Computed values

According to DFT (r2SCAN), ZrNbRu (I4mm) (using the TaNbRu cell parameters) (remark: without LO-TO splitting) has a top zone-centre optical mode of 284 cm^-1. At the DFT (r2SCAN) level, Cs4AgI3 (Cmmm) (at 2 GPa) (remark: without LO-TO splitting) shows a top zone-centre optical mode of 94 cm^-1.